Simulation summary

formula & case & functional & remark & result \\
\hline
amorphous mixed oxide of indium, gallium and zinc in the atomic proportions 2:3:1 & O atom (bonded to 1 Ga and 2 Zn; 3.83 Å from the defect) at an O vacancy (charge +2; the missing O was bonded to 1 In and 2 Ga; nearest metals In at 1.9 Å, Ga at 2.5 Å, Ga at 2.6 Å, Ga at 3.0 Å and Ga at 3.3 Å) & HSE06 on r2SCAN geometries & such values missed their lab check; a learned potential made the glass & C_Q(¹⁷O) 4.75 MHz \\
amorphous In-Ga mixed oxide with a molar In-to-Ga ratio of 1:2 & O atom (bonded to 2 In and 1 Ga; to 3 In and 1 Ga without the defect; 3.96 Å from the defect) at an O vacancy holding one H (charge -1; as H on metal; the missing O was bonded to 3 In and 1 Ga; nearest metals Ga at 1.8 Å, In at 2.2 Å, In at 2.4 Å, In at 2.7 Å and Ga at 2.8 Å) & r2SCAN meta-GGA & such values missed their lab check; a learned potential made the glass; metals trap two of the electrons, and in HSE06 such forms are almost never as stable as charge +1; includes a lasting rearrangement of the glass & C_Q(¹⁷O) 5.51 MHz; asymmetry parameter of the nuclear quadrupole interaction 0.39 \\
amorphous In-Ga oxide (In:Ga = 1:5) & O atom (bonded to 3 Ga; 3.18 Å from the defect) at an O vacancy (charge +2; the missing O was bonded to 3 Ga; nearest metals Ga at 2.1 Å, Ga at 2.4 Å, Ga at 3.0 Å, Ga at 3.1 Å and Ga at 3.6 Å) & LAK on r2SCAN geometries & such values missed their lab check; a learned potential made the glass; includes a lasting rearrangement of the glass & C_Q(¹⁷O) -3.38 MHz \\
amorphous Ga-Zn mixed oxide with a molar Ga-to-Zn ratio of 5:1 & O atom (bonded to 3 Ga; 3.02 Å from the defect) at an O vacancy with one H 2.9 Å away (charge -1; as H on metal; the missing O was bonded to 3 Ga; the metals nearest to the vacant site are Ga at 1.6 Å, Ga at 1.6 Å, Ga at 2.1 Å, Ga at 3.4 Å and Ga at 3.4 Å) & LAK on r2SCAN geometries & such values missed their lab check; a learned potential made the glass; metals trap two of the electrons & C_Q(¹⁷O) 4.43 MHz \\
amorphous In-Zn mixed oxide with a molar In-to-Zn ratio of 2:1 & O atom (bonded to 3 In and 1 Zn; 3.40 Å from the defect) at interstitial H (charge -1; as a hydroxyl; nearest metals Zn at 2.3 Å, Zn at 2.4 Å, Zn at 2.7 Å, In at 2.7 Å and In at 3.0 Å) & HSE06 on r2SCAN geometries & such values missed their lab check; a learned potential made the glass; it may ionize in a larger cell; metals trap two of the electrons, and in HSE06 such forms are almost never as stable as charge +1 & C_Q(¹⁷O) -1.63 MHz \\
amorphous In-Ga-Zn oxide (In:Ga:Zn = 1:4:1) & O atom (bonded to 3 Ga; 2.01 Å from the defect) at interstitial H (charge +1; as a hydroxyl; nearest metals Ga at 2.3 Å, Ga at 2.6 Å, In at 2.7 Å, Zn at 3.0 Å and Ga at 3.2 Å) & LAK on r2SCAN geometries & such values missed their lab check; a learned potential made the glass & C_Q(¹⁷O) 4.43 MHz \\
amorphous mixed oxide of indium, gallium and zinc in the atomic proportions 2:1:3 & O atom (bonded to 1 In, 1 Ga and 1 Zn; 2.87 Å from the defect) at an O vacancy (charge 0; the missing O was bonded to 2 In, 1 Ga and 1 Zn; nearest metals In at 2.3 Å, In at 2.4 Å, Zn at 2.5 Å, Ga at 3.0 Å and Zn at 3.2 Å) & LAK on r2SCAN geometries & such values missed their lab check; a learned potential made the glass & C_Q(¹⁷O) 4.71 MHz \\
amorphous mixed oxide of indium, gallium and zinc in the atomic proportions 1:3:6 & O atom (bonded to 2 Ga and 1 Zn; 3.33 Å from the defect) at interstitial H (charge +1; as a hydroxyl; nearest metals Zn at 2.5 Å, Ga at 2.7 Å, In at 2.8 Å, Zn at 3.0 Å and Zn at 3.1 Å) & LAK on r2SCAN geometries & such values missed their lab check; a learned potential made the glass & C_Q(¹⁷O) 4.42 MHz \\
amorphous Ga-Zn oxide (Ga:Zn = 1:5) & O atom (bonded to 1 Ga and 3 Zn; to 1 Ga and 2 Zn without the defect; 3.43 Å from the defect) at interstitial H (charge -1; as a hydroxyl; nearest metals Zn at 2.4 Å, Zn at 2.6 Å, Zn at 2.7 Å, Zn at 2.7 Å and Zn at 2.7 Å) & LAK on r2SCAN geometries & such values missed their lab check; a learned potential made the glass; metals trap two of the electrons, and in HSE06 such forms are almost never as stable as charge +1; includes a lasting rearrangement of the glass & C_Q(¹⁷O) -3.16 MHz \\
amorphous In-Zn mixed oxide with a molar In-to-Zn ratio of 5:1 & O atom (bonded to 3 In and 1 Zn; 3.60 Å from the defect) at interstitial H (charge -1; as a hydroxyl; nearest metals Zn at 2.2 Å, In at 2.4 Å, In at 2.5 Å, In at 2.7 Å and In at 3.1 Å) & r2SCAN meta-GGA & such values missed their lab check; a learned potential made the glass; the structure isn't a minimum in HSE06; it may ionize in a larger cell; metals trap two of the electrons, and in HSE06 such forms are almost never as stable as charge +1; includes a lasting rearrangement of the glass & C_Q(¹⁷O) 2.75 MHz; asymmetry parameter of the nuclear quadrupole interaction 0.78 \\
amorphous Ga-Zn mixed oxide with a molar Ga-to-Zn ratio of 2:1 & O atom (bonded to 3 Ga; 3.51 Å from the defect) at interstitial H (charge +1; as a hydroxyl; nearest metals Ga at 2.3 Å, Ga at 2.4 Å, Ga at 2.6 Å, Zn at 2.6 Å and Zn at 3.0 Å) & HSE06 on r2SCAN geometries & such values missed their lab check; a learned potential made the glass & C_Q(¹⁷O) 4.62 MHz \\
amorphous mixed oxide of indium, gallium and zinc in the atomic proportions 3:1:1 & O atom (bonded to 3 In and 1 Zn; 2.74 Å from the defect) at an O vacancy (charge 0; the missing O was bonded to 2 In, 1 Ga and 1 Zn; nearest metals Ga at 1.4 Å, In at 2.0 Å, In at 2.2 Å, Zn at 2.6 Å and Ga at 3.2 Å) & r2SCAN meta-GGA & such values missed their lab check; a learned potential made the glass; it may ionize in a larger cell & C_Q(¹⁷O) 3.02 MHz; asymmetry parameter of the nuclear quadrupole interaction 0.56 \\
amorphous In-Ga oxide (In:Ga = 3:1) & O atom (bonded to 4 In; 2.42 Å from the defect) at an O vacancy (charge +2; the missing O was bonded to 4 In; nearest metals In at 2.2 Å, In at 2.4 Å, In at 2.7 Å, In at 2.7 Å and In at 3.3 Å) & r2SCAN meta-GGA & such values missed their lab check; a learned potential made the glass; includes a lasting rearrangement of the glass & C_Q(¹⁷O) -1.83 MHz; asymmetry parameter of the nuclear quadrupole interaction 0.86 \\
amorphous Ga-Zn mixed oxide with a molar Ga-to-Zn ratio of 1:2 & O atom (bonded to 1 Ga and 2 Zn; 3.42 Å from the defect) at an O vacancy holding one H (charge -1; as H on metal; the missing O was bonded to 3 Ga; nearest metals Ga at 1.5 Å, Ga at 1.9 Å, Ga at 2.0 Å, Zn at 2.5 Å and Zn at 3.4 Å) & r2SCAN meta-GGA & such values missed their lab check; a learned potential made the glass; it may ionize in a larger cell; metals trap two of the electrons, and in HSE06 such forms are almost never as stable as charge +1 & C_Q(¹⁷O) 5.31 MHz; asymmetry parameter of the nuclear quadrupole interaction 0.79 \\
amorphous mixed oxide of indium, gallium and zinc in the atomic proportions 3:2:1 & O atom (bonded to 2 In and 2 Ga; 3.92 Å from the defect) at an O vacancy holding one H (charge +1; as H on metal; the missing O was bonded to 2 In and 2 Ga; nearest metals Ga at 1.8 Å, Ga at 2.1 Å, In at 2.5 Å, In at 2.6 Å and In at 3.6 Å) & LAK on r2SCAN geometries & such values missed their lab check; a learned potential made the glass & C_Q(¹⁷O) -2.88 MHz \\
amorphous Ga-Zn mixed oxide with a molar Ga-to-Zn ratio of 1:1 & O atom (bonded to 2 Ga and 1 Zn at 1.81 to 1.97 Å), undefected host, quenched structure no. 8 & HSE06 on r2SCAN geometries & such values missed their lab check; a learned potential made the glass & C_Q(¹⁷O) 5.09 MHz \\